Task: estimate the r²SCAN on r²SCAN+rVV10 geometries result for a freestanding (111)-oriented nonpolar Pbcn HfO2 thin film with a thickness of 5 cation layers (bare slab, lateral cell dimensions optimized, areas based on the original cut, indices in the 4.9 × 5.7 × 5.2 Å basis) (remark: not checked against measurements; the film left that phase as it relaxed, and what it became depends on the search).
Answer: surface excess energy per unit area relative to the parent crystal, averaged over both sides 1.143 J/m^2, total energy relative to the bulk m-phase (P21/c) 436.0 meV per cation and size of the vacuum-level shift from one face to the other 0.01 eV

Q: What does r²SCAN+rVV10 give for the etch step (*Si)2(*SiH)GeH + H2O(g) → (*Si)2GeH(OH) + *SiH2 (H2O breaking the Ge-Si dimer bond) on Si0.5Ge0.5(100)-(2×1) with its dimer atoms each bearing one H (reactant-state bonds at one Ge centre: r(Ge–H) = 1.54 Å, r(Ge–Si) = 2.40/2.41/2.44 Å, cell area = 1.22 nm²) (remark: not checked against measurements; one random arrangement of the alloy)?
A: The adsorption energy of the reactant in the initial state, negative when bound is -0.26 eV and the reaction energy from the separated reactants to the product is -0.01 eV.

Q: What does r²SCAN+rVV10 give for a C atom (bonded to 3 H and Al, and to Al of the surface; one of 2 alike) of intact adsorbed AlMe2(OiPr) on clean α-Al2O3(0001) slab (surface concentration Γ = 0.73 nm⁻²) (remark: at best metastable, as a reacted form is lower)?
A: The minimum bond distance r_min(C–H) is 1.09 angstrom, the d_max(C–H) is 1.11 angstrom, the length of the C–Al bond is 2.24 angstrom, the C–Al bond length to the surface is 2.12 angstrom and the height above the topmost non-hydrogen atom of the adsorbate-free surface is 2.3 angstrom.

Task: estimate the r²SCAN+rVV10//rev-vdW-DF2 result for CH2CHCH2(ads) → CH2CH(ads) + CH2(ads) on NiSi2(111) with Si termination (remark: not checked against measurements).
Answer: ΔE of reaction with adsorbates at infinite separation 0.80 eV

Task: estimate the PBEsol ΔSCF on r²SCAN+rVV10 geometries result for an N atom (in C7H14HfN3; bonded to H, N and Hf; accepting an H bond from N) of the adsorbed product of the step N-Hf(C5H5)(NMe2)2* + N2H4 → N-Hf(C5H5)(NMe2)(NHNH2)* + HNMe2 (earlier: HfCp(NMe2)3 binds at N-H and loses NMe2 as HNMe2) on Si3N4(0001) (β phase, NH2: 6.0 nm⁻², NH: 6.0 nm⁻²) (surface concentration Γ = 0.67 nm⁻²) (remark: not checked against measurements; the product may have lower forms).
Answer: N 1s binding energy shift relative to N bonded to 2 H and N in gas-phase N2H4 -3.09 eV

Task: estimate the RPBE result for Pd_2/(2×2)-O/Ru(0001) (θ_O = 0.25 ML, O at hcp sites) (most stable structure located, not reacted with the substrate) (remark: the same calculation in r2SCAN+rVV10 missed its lab check).
Answer: island binding energy per atom with respect to well-separated adatoms (> 0 if bound) -0.04 eV, energy required to detach a single atom from the cluster onto the bare surface as an isolated adatom -0.08 eV and binding energy per atom relative to free atoms (positive = bound) 2.59 eV

Q: What does DFT-HSE06 give for S adsorbed on free-standing single-layer GaS (remark: the same atoms are lower as another defect; such sites, shapes and spins missed their lab check)?
A: The N_↑ − N_↓ (q = +2) is 0.0 μ_B, the N_↑ − N_↓ (q = +1) is 1 μ_B, the N_↑ − N_↓ (q = 0) is 0.0 μ_B, the N_↑ − N_↓ (q = -1) is 1 μ_B and the N_↑ − N_↓ (q = -2) is 0.0 μ_B.

Q: What does HSE06 on r²SCAN geometries give for a Zn atom (bonded to 4 O; 2.49 Å from the defect) at an O vacancy holding two H (charge 0; as two H on metals; the missing O was bonded to 1 In, 1 Ga and 2 Zn; nearest metals Ga at 1.8 Å, Zn at 1.8 Å, Zn at 2.5 Å, In at 2.9 Å and Zn at 3.5 Å) in amorphous In-Ga-Zn-O (In:Ga:Zn = 1:3:6) (remark: such values missed their lab check; a learned potential made the glass; includes a lasting rearrangement of the glass)?
A: The C_Q(⁶⁷Zn) is -18.8 MHz.

Task: estimate the DFT-PBEsol result for the Pb impurity on the (100) surface of copper [#225] ((9 -1 1) vicinal without reconstruction, Pb adatoms on 11.4 Å wide terraces separated by steps running along [011], Pb–Pb spacing 7.6 Å parallel to the steps) (remark: converged only to about 0.04 eV).
Answer: work function change relative to the clean surface -0.26 eV

Task: estimate the ωB97M-V/C-PCM//B3LYP-D4 result for Si–N bond rupture upon HF attack on the silicon nitride model compound Si(NH2)2F-NHSiH3 in aqueous media (associative pathway, 2 additional explicit waters, etchant concentration 1 mol/L) (remark: this method missed its lab check; the change with temperature is unreliable; probably overstates the barrier, as another protonated group would leave first; ωB97M-V's Si-N barriers are far below those from measured etch rates).
Answer: decadic logarithm of the Eyring–Polanyi rate per bond in s⁻¹ at 80 °C with etchant at 1 mol dm⁻³ 3.8

Q: What does harmonic transition-state theory on rev-vdW-DF2 give for the bond-breaking step that turns adsorbed HCO into adsorbed CO plus hydrogen adatom on Al/Ni-terminated NiAl(110) (remark: this method missed its lab check on barriers)?
A: The log10(k_1/s⁻¹), forward step, T = 200 °C is 6.2, the log10(k_1/s⁻¹), forward step, T = 300 °C is 7.5, the log10(k_1/s⁻¹), forward step, T = 400 °C is 8.5 and the log₁₀(k_−1/s⁻¹), reverse step, per site with θ = 1 for each reacting adsorbate, T = 300 °C is 1.2.

Task: estimate the HSE06 ΔSCF on r²SCAN geometries result for a Zn atom (neighbours O at 1.90, 1.98 and 2.04 Å; H at 1.74 Å; nearest metal Ga at 2.85 Å; 1.74 Å from the defect) at an O vacancy holding one H (charge +1; as H on metal; the missing O was bonded to 2 In and 1 Zn; nearest metals Zn at 1.8 Å, In at 2.1 Å, In at 2.1 Å, Ga at 3.3 Å and Zn at 3.5 Å) in non-crystalline InGaZnO4 formed by cooling at 3 kelvin per picosecond (remark: not checked against measurements; a learned potential made the glass; without the cell's charged background, about 0.2 eV higher per unit of positive charge).
Answer: core-electron binding energy shift ΔCEBE of Zn 2p from the Zn mean in the defect-free film 0.73 eV

Task: estimate the r²SCAN+rVV10//rev-vdW-DF2 result for the reaction SiH4* → SiH3* + H* on Mo(110) precovered with 5.3 Cl per nm² (1.12 nm² cell) (remark: the same calculation in rev-vdW-DF2 missed its lab check on clean surfaces' barriers; the layer rearranges into a higher form than its reference, and a lower one may exist; it may split as it lands).
Answer: activation barrier relative to the adsorbed reactant 0.05 eV

Task: estimate the DFT-r2SCAN result for one Cu atom inserted into an a-C:H network containing 36% hydrogen (Fermi energy at midgap) (remark: not checked against measurements; the glass is a bond-switching model).
Answer: thermodynamically stable charge state 0.00 e

Task: estimate the ωB97X-D3(BJ) result for gaseous SiF(NH2)2 (name: diamidofluorosilicon).
Answer: Hirshfeld charge of the silicon atom 0.37 e, Hirshfeld charge of the fluorine atom -0.22 e, net Hirshfeld charge per NH₂ group -0.07 e, Hirshfeld atomic spin population of silicon 0.72, Hirshfeld atomic spin population of fluorine 0.07 and Hirshfeld spin population of each amido (NH₂) group 0.12

Task: estimate the r²SCAN ΔSCF on r²SCAN+rVV10 geometries result for a Si atom (in C5H13O2Si; bonded to 2 O and C, and to O of the surface) of the adsorbed product of the step O-H* + Si(nPr)(OMe)3 → O-Si(nPr)(OMe)2* + MeOH on non-crystalline SiO2 carrying 4.1 OH per nm² of surface (surface concentration Γ = 0.69 nm⁻²) (remark: its lab check passed, but had no case like this; one small patch, and a learned potential made the glass; the surface is metastable, as it has a lower form; the product may have lower forms).
Answer: Si 2p3/2 XPS binding energy referred to the vacuum level of the surface before adsorption and calibrated to a single measured peak 108.10 eV, binding energy offset of the silicon 2p3/2 photoemission peak from the substrate's own peak -0.76 eV, initial-state part of BE(Si 2p3/2) − BE(substrate Si 2p3/2) -0.76 eV and Si 2p3/2 core-level shift from the substrate line (final-state part only) 0.00 eV

Q: What does r²SCAN+rVV10 give for the reaction Si-C + NH3 → Si-NH2 + H-C of one molecule with one Si-C bond in bridged organosilica glass (SiCOH) with 25% CH2 and 75% O bridges (simulated as Si32C16O48H32) (TS geometry, one site chosen for a low TS energy (before reaction: bond length 1.86 Å, Si under attack bound to 2 O and 2 C, departing C bound to 2 H and 2 Si at 105°, 106° and 126° from the bond)) (remark: the glass is a bond-switching model)?
A: The QTAIM charge of the attacked Si center is 3.05 e, the Bader charge on the leaving C atom is -1.19 e, the net Bader charge on the reacting molecule's N is -1.56 e and the Bader charge on the transferred H atom is 0.50 e.

Q: What does optB88-vdW//rev-vdW-DF2 give for CH3N adsorbed on Si-terminated tetragonal MoSi2(112) (remark: the same calculation in rev-vdW-DF2 missed its lab check)?
A: The formation energy taking CH4(g), NH3(g) and H2(g) as reference states is 0.12 eV.

Task: estimate the LDA + Landauer transport result for the C40 VSi2(0001) / 7 atomic planes of N-terminated rock-salt TiN(111) / C40 VSi2(0001) junction (layers given from bottom to top, coincidence supercell of 3:7:3 surface cells, strain ≤ 0.6%, close-packed directions rotated by 18° then 18° from one crystal to the next) (remark: the same calculation in r2SCAN missed its lab check on sharp joins of pure metals; an idealized interface; its magnetic state is unsure; a lower structure may exist).
Answer: specific resistance (resistance × area) 5.27 fΩ m², 1 − T̄ (T̄ = mean electron transmission probability) 69.6 % and Landauer conductance per unit area 0.1320 ×10¹⁵ S/m²

Q: What does PBE0-D3(BJ)/SMD//B3LYP-D4 give for the In(OH)2(H2O)-OIn(OH)2(H2O) + HF2⁻ + NH4⁺ reaction (aqueous, In-O cleavage, In2O3 cluster model) (via initial addition of the incoming ligand to the metal, 1 M etchant as a preformed complex, 3 added explicit waters) (remark: this method missed its lab check; no saddle was found, so a constrained structure stands in for it; in ωB97M-V/SMD it lies below a neighboring minimum, so is no barrier from that side; includes the metal's uptake of water; the metal may hold too few waters; forms with a further bridge, which can be much lower, were left out)?
A: The Gibbs free energy of TS2 (In–O bond cleavage) relative to the separated reactants at 25 °C is -29.6 kJ/mol.

Q: What does DFT-r2SCAN give for an In atom (neighbours O at 2.09, 2.10, 2.17 and 2.26 Å; H at 1.77 Å; nearest metal In at 3.24 Å; 1.77 Å from the defect) at an O vacancy holding one H (charge +1; as H on metal; the missing O was bonded to 2 In and 1 Ga; nearest metals In at 1.9 Å, In at 2.1 Å, Ga at 2.6 Å, Ga at 3.1 Å and Ga at 3.3 Å) in amorphous In-Ga oxide (In:Ga = 2:1) (remark: such values missed their lab check, which had only other elements; a learned potential made the glass)?
A: The nuclear quadrupole interaction constant C_Q(¹¹⁵In) is -197 MHz and the electric field gradient asymmetry parameter is 0.52.

Task: estimate the DFT-r2SCAN result for Li on Al's site in L12 Al3Sc [Pm-3m] (remark: not checked against measurements).
Answer: relaxation volume ΔV_rel 2.1 Å3, biaxial strain coefficient of the defect formation energy ((001) plane, tensile positive), lowest value over all orientations -23 meV/%, max. slope of formation energy vs. (001) in-plane biaxial tensile strain across orientational variants of the defect -12 meV/%, strain derivative of the defect formation energy for uniaxial stress along [100] (tensile strain positive), minimum over defect orientations -14 meV/% and strain derivative of the defect formation energy for uniaxial stress along [100] (tensile strain positive), maximum over defect orientations -5 meV/%

Q: What does HSE06 on r²SCAN geometries give for an O atom (neighbours Zn at 1.93 Å (which has 4 O), Zn at 2.05 Å (4 O), In at 2.16 Å (6 O), In at 2.23 Å (6 O); 5.12 Å from the defect) at interstitial H (charge 0; as H on metal; nearest metals Zn at 1.7 Å, Zn at 1.7 Å, In at 2.8 Å, Zn at 3.0 Å and In at 3.0 Å) in amorphous In-Zn oxide (In:Zn = 1:5) (remark: a learned potential made the glass; the structure isn't a minimum in HSE06; this form is never the stable one in HSE06)?
A: The one-third of the trace of the ¹⁷O hyperfine tensor is -9.1 MHz, the oxygen-17 principal hyperfine parameter A of smallest magnitude is 8.4 MHz, the oxygen-17 principal hyperfine parameter A of intermediate magnitude is 8.4 MHz and the ¹⁷O hyperfine tensor eigenvalue of greatest magnitude is -44.2 MHz.

Task: estimate the DFT-r2SCAN result for a Ga atom (with a share of the trapped electrons; neighbours O at 1.89, 1.90 and 1.96 Å; nearest metal Zn at 2.52 Å; 1.57 Å from the defect) at an O vacancy (charge 0; the missing O was bonded to 1 Ga and 2 Zn; nearest metals Ga at 1.6 Å, Zn at 1.7 Å, Zn at 2.4 Å, Zn at 2.8 Å and Zn at 2.8 Å) in amorphous Ga-Zn-O with Ga:Zn = 1:5 (remark: a learned potential made the glass).
Answer: increase in s-electron count within the atomic sphere relative to the same atom without the defect 0.12

Q: What does r²SCAN+rVV10 give for the coincidence interface of Cu(111) with Al-terminated wurtzite AlN(0001) (13:9 surface unit cells, twist angle 13.9°, in-plane strain in AlN of -2.2% and -2.2%) (remark: the same calculation in r2SCAN missed its lab check; an idealized interface; depends a little on the partner's thickness)?
A: The work of adhesion, W_ad is 3.61 J/m^2.

Q: What does ωB97M-V//ωB97X-D3(BJ) give for gaseous RhH(CO)3 (name: tricarbonylhydridorhodium) (remark: not checked against measurements)?
A: The IE_v is 8.47 eV, the IE_ad is 8.19 eV, the vertical EA is 0.80 eV, the adiabatic electron affinity (EA_a) is 1.00 eV and the VDE of the anion is 2.03 eV.

Task: estimate the r²SCAN+rVV10 with HSE06 band edges result for a substitutional tin impurity in trigonal tellurium [#152] (remark: an unsure finite-size correction; spin-orbit coupling matters here, and is left out; this method missed its lab check).
Answer: double acceptor level (2−/−) above E_v 0.04 eV and double acceptor level (2−/−) below E_c 0.57 eV

Task: estimate the DFT-PBEsol result for a supported Co_6 cluster on a graphene sheet (most stable structure located, not reacted with the substrate) (remark: the same calculation in r2SCAN+rVV10 missed its lab check).
Answer: island binding energy per atom with respect to well-separated adatoms (> 0 if bound) 1.71 eV, energy required to detach a single atom from the cluster onto the bare surface as an isolated adatom 3.18 eV, formation energy per atom relative to the bulk metal 2.35 eV, binding energy per atom relative to free atoms (positive = bound) 3.47 eV, dissociation energy into adsorbed 4-atom and 2-atom clusters 3.43 eV and dissociation energy into adsorbed 3-atom and 3-atom clusters 3.38 eV

Q: What does r²SCAN-D4//ωB97X-D3(BJ) give for the gas-phase dissociative ionization e⁻ + AlH2(vinyl) → AlH2 + C2H3⁺ + 2 e⁻ (remark: not checked against measurements)?
A: The thermochemical threshold at 0 K is 12.34 eV.

Q: What does DFT-HSE06 give for a defect pair of a gallium vacancy and a substitutional silicon impurity at the gallium site in zinc-blende gallium(III) arsenide [#216] (lowest-energy structure on the migration pathway) (remark: the same calculation in r2SCAN missed its lab check)?
A: The relaxation volume ΔV_rel of the -2 charge state, Fermi energy at the valence band edge is -19.3 Å3 and the V_rel (q = -2, E_F = CBM) is -56.8 Å3.

Task: estimate the HSE06 ΔSCF on r²SCAN geometries result for an O atom (neighbours Ga at 1.82 Å (which has 4 O), Zn at 1.89 Å (4 O), Zn at 2.03 Å (4 O)) in amorphous In-Ga-Zn-O (In:Ga:Zn = 1:1:2) (pristine, quenched model 3) (remark: not checked against measurements; a learned potential made the glass).
Answer: core-electron binding energy shift ΔCEBE of O 1s from the O mean in the defect-free film -0.58 eV

Task: estimate the DFT-r2SCAN result for a Zn atom (bonded to 4 O; 3.88 Å from the defect) at an O vacancy (charge +2; the missing O was bonded to 3 In; nearest metals In at 1.9 Å, In at 2.2 Å, In at 2.6 Å, In at 3.5 Å and In at 3.7 Å) in amorphous In-Ga-Zn oxide (In:Ga:Zn = 10:1:1) (remark: such values missed their lab check; a learned potential made the glass; the structure isn't a minimum in HSE06; includes a lasting rearrangement of the glass).
Answer: C_Q(⁶⁷Zn) 22.6 MHz and electric field gradient asymmetry parameter 0.32